Calculated properties

Si0.5Ge0.5(100)-(2×1), with one H on each dimer atom, etch step (*Ge)(*GeH)(*Si)SiH + H2O(g) → (*GeH)(*Si)SiH(OH) + *GeH (H2O breaking the Si-Ge back bond), at the Si that starts bonded to H at 1.49, Si at 2.36, Ge at 2.40 and Ge at 2.45 Å, whose 2.40 Å bond breaks, 1.22 nm² cell by HSE06-D3(BJ)//r2SCAN+rVV10 with a ωB97M-V cluster correction (remark: not checked against measurements; one random arrangement of the alloy) => binding energy of the reactant to the surface (negative if bound) -0.25 eV, product energy minus the sum of the isolated reactant energies 0.05 eV
aniline adsorbed on bare monoclinic ZrO2(-111), intact molecule, surface coverage 0.75 nm^-2 by rev-vdW-DF2//r2SCAN+rVV10 => energy of adsorption, negative when adsorption is favorable -1.46 eV
metal-insulator-metal stack (amorphous HfO2, Ti3AlC(001) electrodes), Al atom (bonded to 8 Ti at 2.75 to 3.11 Å and 2 Hf at 3.01 to 3.22 Å; in the electrode's outer plane) in a stack by LAK ΔSCF on r2SCAN geometries (remark: atoms' shifts narrowly missed their lab check; one small model of the interface; the stack's own moments are left out) => Al 2p binding energy relative to the Fermi level, calibrated to one measured line 71.91 eV
loss of one H atom from adsorbed NHNH to the Mo(110) surface, leaving NHN* and H* by r2SCAN+rVV10//rev-vdW-DF2 (remark: not checked against measurements) => surface reaction energy ΔE, each adsorbate in its own cell -0.55 eV